Calculated properties

PBEsol gives a neutral O vacancy (V(O)) (next to 3 Al) in AlGaIn2O6 [P-6m2] (30-atom cell, from the pure elements) a formation energy of 6.2 eV.

PBE+D3(BJ) gives an atomically thin sheet of ordered InSe0.5S0.5 [P-3m1] (3 layers) (remark: doubtful) an ionization potential of 5.8 eV.

PBE gives the (110) surface of ZnRuB4 [Pmm2] (4.9 Å film) a computed band gap of 0.0 eV.

PBEsol gives an atomically thin sheet of W3Te4S2 a formation energy of -0.3 eV/atom.